DFT results

transition-state theory on HSE06-D3(BJ)//r2SCAN+rVV10 run on H-passivated Ge(100)-2×1 with each dimer atom bonded to one H, butanethiol adsorbed, surface cell area 1.28 nm², p = 10 Pa (remark: not checked against measurements) finished: log10 of the equilibrium fractional coverage by the intact molecule, ignoring reactions (250 °C) = -8.2
DFT (PBEsol) run on tetragonal P42/nmc phase of ZrO2 with Al (6.25% of cation sites) and Ce (3.12% of cation sites), charge-balanced by vacancies on 1.56% of the O sublattice, 0 GPa, Zr29Al2CeO63 quasirandom supercell, single configuration (remark: not checked against measurements; the tetragonal cell is distorted, and is tetragonal only on average) finished: mean optical permittivity = 5.46
r2SCAN+rVV10 run on GeCl2 on the (101) face of low-cristobalite SiO2 bearing 4.9 single silanol groups per nm², molecular adsorption, coverage 0.61 nm⁻² finished: shortest bond from adsorbate Ge to surface O = 2.15 Å, shortest hydrogen bond (O-H···Cl, from the surface's H to the acceptor) = 2.23 Å, largest change in Ge-Cl bond length on adsorption = 0.081 Å
r2SCAN meta-GGA run on Cu interstitial in a-Si4O5N2, total charge 0, sample mean over the set of cells (remark: a learned potential made the glass; charge or spin leaves the guest in some cells) finished: Bader charge of Cu (at the transition state of migration) = 0.74 e, net spin moment (at the transition state of migration) = 1 μB, distance from Cu to its nearest atom (at the transition state of migration) = 1.97 Å, strain energy of the glass (at the transition state of migration) = 3.00 eV
r2SCAN+rVV10 on rescaled rev-vdW-DF2 geometries run on Zn in place of one Si atom 2.7 Å below the Si-terminated hexagonal MoSi2(10-11) surface (remark: the same calculation in rev-vdW-DF2 missed its lab check on pure metals) finished: substitution energy (Zn taken from solid Zn, Si returned to solid Si) = 0.86 eV, segregation energy (from the like site 4.5 Å deep, negative if this site is favored) = -0.04 eV
HSE06 + Boltzmann transport with a constant mean free path run on D019 La3Al, crystal structure from r2SCAN (remark: not checked against measurements) finished: transverse orbital magnetoresistance Δρ/ρ (averaged over three axes, with field times mean free path at 100 T nm) = 2.6 %, transverse orbital magnetoresistance Δρ/ρ (averaged over three axes, with field times mean free path at 1000 T nm) = 46 %, longitudinal orbital magnetoresistance Δρ/ρ (averaged over three axes, with field times mean free path at 100 T nm) = 1.2 %, longitudinal orbital magnetoresistance Δρ/ρ (averaged over three axes, with field times mean free path at 1000 T nm) = 15 %
r2SCAN + Boltzmann transport run on bcc Mo(310) with a flat, clean surface, primitive surface cell (remark: this method missed its lab check) finished: diffuseness 1 - p of electron scattering (share of drift momentum lost, 0 if specular) = 0.568, added resistivity times thickness per surface of a thick film (averaged over current directions) = 7.03 μΩ cm nm, added resistivity times thickness per surface of a thick film (current along [001]) = 7.58 μΩ cm nm, added resistivity times thickness per surface of a thick film (current along [1-30]) = 6.48 μΩ cm nm, diffuseness 1 - p of electron scattering (share of drift momentum lost, 0 if specular) (before relaxation) = 0.586, added resistivity times thickness per surface of a thick film (if it were fully diffuse) = 12.38 μΩ cm nm
harmonic transition-state theory on optB88-vdW//rev-vdW-DF2 run on the reaction SiClI* → SiCl* + I* on Ru/Si-terminated CsCl-type RuSi(110) (remark: the same calculation in rev-vdW-DF2 missed its lab check on barriers) finished: log10 of the forward rate constant in s⁻¹ (200 °C) = 11.5, log10 of the forward rate constant in s⁻¹ (300 °C) = 11.7, log10 of the forward rate constant in s⁻¹ (400 °C) = 11.8, log10 of the backward rate constant in s⁻¹ (300 °C, per site at unit coverages) = 8.8